Simulation summary

Crystal, Theory, Remark, Bond dissociation energy at 0 K [eV]
BF(NH2)2(g) dissociating to BF(NH2)(g) and NH2(g), B2GP-PLYP-D3(BJ)//ωB97X-D3(BJ), not checked against measurements, 5.50